GGA-PBEsol run on Ti₃Y in Cmcm finished: phonon-limited resistivity at 300 K = 74.4 μΩ cm